{"formula": "ordered Ba0.5Ca0.5Mg2Au3", "sg": "I4/mmm, #139", "xc": "TPSS", "remark": "doubtful: it includes the strain energy of another functional's geometry", "energy of mixing from CaMg2Au3 and BaMg2Au3 in the P4/mmm structure [meV/atom]": 26.86}